Computed values

RPBE ΔSCF on r2SCAN+rVV10 geometries run on bare (111)-oriented copper surface, surface Cu atom (bonded to 9 Cu, and to O of the adsorbate; 0.1 Å above the adsorbate-free surface's top heavy atom) beside intact adsorbed acetylacetone (enol), θ = 1.14 nm⁻² (remark: its lab check passed, but had no case like this) finished: core-level Cu 2p3/2 binding energy (from the Fermi level, calibrated to one measured line) = 932.46 eV, core-level Cu 2p3/2 binding-energy shift (relative to the substrate's own line) = -0.35 eV